At the r2SCAN ΔSCF on r2SCAN+rVV10 geometries level, a B atom (in B2H5; bonded to 3 H and B, and to 3 Mo of the surface) of the adsorbed product of the step B2H6 → H* + B2H5* (B2H6 dissociates at its B-H bond) on bare Mo(110) surface (surface concentration Γ = 0.89 nm⁻²) (remark: its lab check passed, but had no case like this; the product may have lower forms) shows a B 1s core-level binding energy (CLBE, Fermi-level reference, aligned to one measured peak) of 189.47 eV.